{"formula": "C5 Mo1 Sn4", "sg": "#156", "xc": "r2SCAN+rVV10", "R at 589 nm [%]": 28.33, "index of refraction at 589 nm": 3.030, "extinction coefficient at 589 nm": 0.819, "index of refraction at 193 nm": 2.183, "extinction coefficient at 193 nm": 2.185}